- Be5Sb2Te4 (100) surface (Pnma, #62): r2SCAN+rVV10 ionization potential 4.75 eV
- Sr4Pb3Cu2S8 (C2/m, #12): HSE06 calculated least direct gap 1.85 eV
- Mn2Pd5I (P-4m2, #115): r2SCAN volume 18.4 Å³/atom
- Hf18C12Te5 (P-62m): r2SCAN shear modulus 108 GPa, Young's modulus 266 GPa
- LiCr4N5 (1-22) surface (P-1, #2): r2SCAN surface energy 1.22 J/m2
- AuAl (011) surface (Pnma, #62): LDA surface energy 1.20 J/m2
- Ni12Zn4N3 (100) surface (Im-3m, #229): the study of adsorption in HSE06+D4 (starting from r2SCAN's structures) adsorption energy of O by HSE06+D4 -0.19 eV
- NbW2Se2S3Cl (Pm, #6), anion: Cl: HSE06+D3 energy of hydrolysis to HCl -0.28 eV per H₂O